1. tetragonal FeRuPt4Ni4 [P4mm]: GGA-PBEsol volume 12.8 A^3/atom
2. triclinic Cs2AlGaC4O12 [P-1], uniaxially strained by +1% along [100]: GGA-PBEsol volume 13.3 A^3/atom